compound	space group	system	theory	result	experiment
rhombohedral SrMg₂TeO₆	R3̄	external pressure of 2.5 GPa	r²SCAN	lattice constant a 5.529 Å; lattice constant c 14.12 Å; density 4.795 g/cm³; mean distance to the nearest neighbour 1.992 Å; shortest distance from Sr to its first shell of neighbours 2.461 Å; longest distance from Sr to its first shell of neighbours 2.461 Å	-
SiGeO4	P1	-	HSE06	lattice constant a 5.015 Å; lattice constant b 7.488 Å; lattice constant c 7.545 Å; density 3.334 g/cm³; mean distance to the nearest neighbour 1.649 Å; shortest distance from Ge to its first shell of neighbours 1.726 Å	-
orthorhombic TaRh₂	Cmmm	-	r²SCAN	lattice constant a 3.912 Å; lattice constant b 11.99 Å; lattice constant c 3.808 Å; density 14.38 g/cm³; mean distance to the nearest neighbour 2.686 Å	-
InAl3N4	Amm2	-1.6% uniaxial strain along [100]	r²SCAN	lattice constant a 3.141 Å; lattice constant b 6.411 Å; lattice constant c 9.161 Å; density 4.533 g/cm³; mean distance to the nearest neighbour 1.912 Å; shortest distance from Al to its first shell of neighbours 1.850 Å	-
trigonal Sn₂PbSi	P3m1	external pressure of 4.5 GPa	r²SCAN	lattice constant a 4.360 Å; lattice constant c 14.55 Å; density 6.552 g/cm³; mean distance to the nearest neighbour 2.617 Å; shortest distance from Pb to its first shell of neighbours 2.656 Å; longest distance from Pb to its first shell of neighbours 2.824 Å	-
rhombohedral NaGdSe₂	R3̄m	ε_biax = -0.8% in the (0001) plane	GGA-PBEsol	lattice constant a 4.099 Å; lattice constant c 20.75 Å; density 5.580 g/cm³; mean distance to the nearest neighbour 2.897 Å; shortest distance from Na to its first shell of neighbours 3.004 Å; longest distance from Na to its first shell of neighbours 3.004 Å	unstrained NaGdSe2 (NaFeO2 type, R-3m): a = 4.166, c = 20.82 Å
SiBr3	R-3	at 4 GPa	HSE06+D3	lattice constant a 6.182 Å; lattice constant c 19.84 Å; density 4.064 g/cm³; mean distance to the nearest neighbour 2.180 Å; shortest distance from Br to its first shell of neighbours 2.180 Å; longest distance from Br to its first shell of neighbours 2.180 Å	-
orthorhombic V₄Pd	Fmmm	-	GGA-PBEsol	lattice constant a 3.062 Å; lattice constant b 4.244 Å; lattice constant c 20.43 Å; density 7.761 g/cm³; mean distance to the nearest neighbour 2.511 Å	-